Crystal  Symmetry  Case  Theory  Remark  Result
Hf₃Si₃N₈  No. 166  -  DFT (PBEsol)  -  hole mass (harmonic mean over directions) 0.661 m_e; shear modulus (Hill average) 95.79 GPa; Young's modulus (Hill average) 253.6 GPa; elastic constant C11 365.8 GPa; elastic constant C12 174.9 GPa
TaNb4W  C2/m  -  DFT (PBEsol)  -  volume 17.2 Å³/atom
RuNb₃  No. 225  external pressure of 10 GPa  HISS  -  density of states within about 0.2 eV of the Fermi level 0.450 states/eV per atom; mean Fermi velocity 6.436 10⁵ m/s
Al₆Fe₂TiZr₃  No. 160  -  r2SCAN meta-GGA  doubtful  energy of mixing from Zr2FeAl3 and Ti2FeAl3 in the R-3m structure 4.021 meV/atom; Poisson's ratio (Hill average) 0.217; longitudinal speed of sound in a polycrystal 6.882 km/s; transverse speed of sound in a polycrystal 4.137 km/s; elastic Debye temperature 534.6 K
Al₅As₂P₃  No. 160  -  r²SCAN+D3(BJ)-ATM  -  mean electronic relative permittivity 7.660; long-wavelength refractive index (mean over directions) 2.768; birefringence (extraordinary less ordinary index) 0.000
Al₂La₂Se₃S  No. 6  -  vdW-DF-C09  doubtful: it includes the strain energy of another functional's geometry  energy of mixing from LaAlSe2 and LaAlS2 in the P21/m structure 12.26 meV/atom
AlNi₂Si₂  No. 164  -  DFT (PBEsol)  -  bulk modulus 167 GPa
In₂CuAsS₂  No. 119  -  vdW-DF2  -  lowest optical phonon at the zone centre (negative if imaginary) 40.85 cm⁻¹